DFT results

## Fr<sub>5</sub>I<sub>3</sub>BrCl (P4mm, #99)
the RPA on the volume (on PBEsol's orbitals) results
V<sub>0</sub> (RPA): 44.59 Å³ per atom

## CdMn<sub>3</sub>S<sub>4</sub> (Cmmm, #65)
r²SCAN, by a search for non-collinear orders results
net magnetisation with non-collinear spins allowed: 0.00 μB per formula unit